DFT results

Calculations on perovskite SrTiO3 with 1 Ba for Sr in 4 formula units ((001) film at +1% biaxial strain, space group Pmm2, pseudocubic axes a ≤ b, single domain at 0 K and fixed strain) with r2SCAN+rVV10 with PBEsol's Born charges and ε∞ (remark: this method missed its lab check; for one orientation of the dopants; the cell is polar, so this may be a frozen ferroelectric's response; omits the quantum motion that keeps real SrTiO3 non-polar) yield a directionally averaged static relative permittivity ε_r of 124, a static k value in the film thickness direction of 220, an ε_a(0) of 76.6, a static κ along the b axis of 76.6 and a c-axis static dielectric constant of 220.

With DFT-r2SCAN, we obtain for Gd-doped tetragonal (P42/nmc) ZrO₂ with Gd on 12.5% of cation sites and compensating vacancies on 3.12% of O sites (on a (111) polar-phase template at +2% epitaxial strain, in its own energetically favored orientation, one Zr₂₈Gd₄O₆₂ quasirandom configuration) (remark: the same calculation in r2SCAN+rVV10 missed its lab check; the tetragonal cell is distorted, and is tetragonal only on average) an average clamped static dielectric constant of 34.1, a clamped static out-of-plane κ for a fourfold axis about 55° to the film normal of 26.5, a minimum principal value of the static relative permittivity tensor at fixed strain of 24.1, a median principal value of the static relative permittivity tensor, constant strain of 32.7 and a greatest principal value of the static relative permittivity tensor at zero strain change of 45.5.

With r2SCAN+rVV10 with PBEsol's Born charges and ε∞, we obtain for rutile-structured TiO₂ with Ti-site co-substitution of 1 Al and 1 P per 8-f.u. supercell (stress-free P1 phase, most stable arrangement tested, ideal rutile frame with a ≤ b, single-domain state at fixed strain and 0 K) (remark: this method missed its lab check; the cell is polar, so this may be a frozen ferroelectric's response; undoped rutile TiO2 comes out much too soft) a directionally averaged static relative permittivity ε_r of 40.4, an ε_a(0) of 32.8, a static κ along the b axis of 40.3 and a c-axis static dielectric constant of 48.0.

Calculations on a superlattice built from repeated rutile TiO₂/HfO₂ (110) bilayers (1 and 3 cation planes in turn, stress-free, space group Pm, the ideal rutile cell's axes a ≤ b, single domain at 0 K and fixed strain) with r2SCAN+rVV10 with PBEsol's Born charges and ε∞ (remark: this method missed its lab check; the cell is polar, so this may be a frozen ferroelectric's response; undoped rutile TiO2 comes out much too soft) yield a directionally averaged static relative permittivity ε_r of 30.1, an ε_⊥(ω = 0) normal to the layers of 29.5, an ε_a(0) of 29.2, a static κ along the b axis of 29.2 and a c-axis static dielectric constant of 31.9.